DFT results

Task: estimate the r²SCAN+rVV10 result for the Wulff shape of antipolar orthorhombic (Pbca) ZrO2 (long axis a, with water at a chemical potential of -1.0 eV from a free molecule's energy at 0 K, built from the faces (001), (010), (011), (100), (201), (210), (211)) (remark: not checked against measurements).
Answer: contribution of (210) facets to the total surface area 28 %